DFT results

monoclinic tungsten diphosphide (C2/m)
functional: r2SCAN+SOC
electronic DOS in a window of about ±0.2 eV centered on the Fermi energy: 0.265 states/eV per atom

orthorhombic LuRe2SiC (Cmcm)
functional: PW91
electronic DOS in a window of about ±0.2 eV centered on the Fermi energy: 0.438 states/eV per atom

trigonal Co2AlSi2 (P-3m1)
functional: LDA
electronic DOS in a window of about ±0.2 eV centered on the Fermi energy: 0.301 states/eV per atom

hexagonal molybdenum phosphide
functional: LDA
electronic DOS in a window of about ±0.2 eV centered on the Fermi energy: 0.378 states/eV per atom
mean magnitude of the group velocity on the Fermi surface: 6.389 10⁵ m/s

monoclinic VTiGeSi3 (C2)
functional: revPBE
electronic DOS in a window of about ±0.2 eV centered on the Fermi energy: 0.349 states/eV per atom

monoclinic Sn2C3Si3 (Pm)
functional: LDA
electronic DOS in a window of about ±0.2 eV centered on the Fermi energy: 0.259 states/eV per atom

SnCuO2, sheet, in-plane uniaxial ε = +2.4%, ⊥ shortest lattice translation, other dimensions kept constant
functional: revPBE+D3(BJ)+U
remark: doubtful
electronic DOS in a window of about ±0.2 eV centered on the Fermi energy: 0.378 states/eV per atom

tetragonal Li2Be2CTe (P4mm), 5 GPa
functional: PW91
electronic DOS in a window of about ±0.2 eV centered on the Fermi energy: 0.164 states/eV per atom

ReSSe, sheet
functional: r2SCAN+rVV10
electronic DOS in a window of about ±0.2 eV centered on the Fermi energy: 0.819 states/eV per atom
average in-plane Young's modulus of the sheet: 76.73 N/m

RuFeGa2 (P4/mmm), at 6 GPa
functional: r2SCAN
electronic DOS in a window of about ±0.2 eV centered on the Fermi energy: 0.903 states/eV per atom
mean magnitude of the group velocity on the Fermi surface: 3.201 10⁵ m/s
spin polarization around the Fermi energy: -66.52 %

orthorhombic Cu2NiSn (Cmcm)
functional: PBEsol
electronic DOS in a window of about ±0.2 eV centered on the Fermi energy: 0.456 states/eV per atom

trigonal WRuN2 (P3m1), 10 GPa
functional: PBEsol
electronic DOS in a window of about ±0.2 eV centered on the Fermi energy: 0.616 states/eV per atom

cubic NiFe (Pm-3m)
functional: PBEsol
electronic DOS in a window of about ±0.2 eV centered on the Fermi energy: 1.598 states/eV per atom
mean magnitude of the group velocity on the Fermi surface: 2.603 10⁵ m/s
spin polarization around the Fermi energy: -79.15 %
maximum site-projected spin moment: 2.727 μ_B
measured: Fe0.5Ni0.5 (alloy, Fm-3m): ordered moment 2.6 μB (for Fe, neutron diffraction and magnetometry)

monoclinic Ti3SeS2 (Cm), -0.8% [100] uniaxial strain
functional: LDA
remark: doubtful
electronic DOS in a window of about ±0.2 eV centered on the Fermi energy: 0.205 states/eV per atom

trigonal ordered HgMnSe0.5Te1.5 (P3m1)
functional: PBE
electronic DOS in a window of about ±0.2 eV centered on the Fermi energy: 0.385 states/eV per atom
maximum site-projected spin moment: 3.113 μ_B

orthorhombic hafnium monosilicide (Cmmm), in the TiSi lattice
functional: r2SCAN
remark: doubtful
electronic DOS in a window of about ±0.2 eV centered on the Fermi energy: 0.301 states/eV per atom

rhombohedral ordered In0.5Al0.5 (R-3m)
functional: SCAN
electronic DOS in a window of about ±0.2 eV centered on the Fermi energy: 0.422 states/eV per atom
mean magnitude of the group velocity on the Fermi surface: 14.27 10⁵ m/s

Ta4NbC5 (R-3m), -2% uniaxial strain along [0001]
functional: PBE
electronic DOS in a window of about ±0.2 eV centered on the Fermi energy: 0.355 states/eV per atom
strain energy: 6.251 meV per atom
tension-positive uniaxial stress: -8.985 GPa

monoclinic Ir2CoNiSi4 (Pm)
functional: PBE
remark: doubtful
electronic DOS in a window of about ±0.2 eV centered on the Fermi energy: 0.251 states/eV per atom

tetragonal ZrTiNbN3 (I4mm)
functional: LDA
electronic DOS in a window of about ±0.2 eV centered on the Fermi energy: 0.434 states/eV per atom

orthorhombic CoIrAl2 (Pmma)
functional: r2SCAN
electronic DOS in a window of about ±0.2 eV centered on the Fermi energy: 0.308 states/eV per atom

monoclinic CoIrPt2CuAl5 (Pm), in the CoIrNi2CuAl5 lattice
functional: revTPSS
electronic DOS in a window of about ±0.2 eV centered on the Fermi energy: 0.296 states/eV per atom

hexagonal VSiC2 (P6_3mc), in the TaSiC2 lattice
functional: PBEsol
electronic DOS in a window of about ±0.2 eV centered on the Fermi energy: 0.587 states/eV per atom

cubic LiPtIn2 (Fm-3m)
functional: optB86b-vdW
electronic DOS in a window of about ±0.2 eV centered on the Fermi energy: 0.246 states/eV per atom
mean magnitude of the group velocity on the Fermi surface: 11.03 10⁵ m/s

MoWN2 (P-6m2)
functional: PBE
electronic DOS in a window of about ±0.2 eV centered on the Fermi energy: 0.527 states/eV per atom

tetragonal Cd2CuTi (P4/mmm), 16 GPa
functional: LDA
electronic DOS in a window of about ±0.2 eV centered on the Fermi energy: 1.126 states/eV per atom
mean magnitude of the group velocity on the Fermi surface: 3.053 10⁵ m/s

hexagonal Ti4ZnSnN2 (P-6m2), -0.5% (0001) biaxial strain
functional: optB86b-vdW
electronic DOS in a window of about ±0.2 eV centered on the Fermi energy: 0.580 states/eV per atom
strain energy: 0.733 meV per atom
⟨σ∥⟩ (tension positive): -1.372 GPa

trigonal Cd3S2Se (P-3m1)
functional: PBE
remark: doubtful
electronic DOS in a window of about ±0.2 eV centered on the Fermi energy: 0.089 states/eV per atom

fcc rhodium
functional: SCAN
electronic DOS in a window of about ±0.2 eV centered on the Fermi energy: 1.210 states/eV per atom
mean magnitude of the group velocity on the Fermi surface: 6.454 10⁵ m/s

rhombohedral VTaCSi (R3m), +1.2% (0001) biaxial strain
functional: PBE
electronic DOS in a window of about ±0.2 eV centered on the Fermi energy: 0.876 states/eV per atom
mean magnitude of the group velocity on the Fermi surface: 3.549 10⁵ m/s
strain energy: 2.359 meV per atom
⟨σ∥⟩ (tension positive): 2.686 GPa

orthorhombic TiTa2Si6 (C222), +0.8% [100] uniaxial strain
functional: PBEsol
electronic DOS in a window of about ±0.2 eV centered on the Fermi energy: 0.235 states/eV per atom
strain energy: 0.980 meV per atom
tension-positive uniaxial stress: 2.908 GPa

orthorhombic NbMo (Cmm2)
functional: LAK
electronic DOS in a window of about ±0.2 eV centered on the Fermi energy: 0.717 states/eV per atom